tetragonal FeCa₂O₃Cl (P4/nmm), element: Fe
functional: r2SCAN+U+V
mean Hubbard parameter U from r2SCAN linear-response calculations: 5.68 eV
average intersite interaction V with the ligands from r2SCAN linear-response theory: 1.22 eV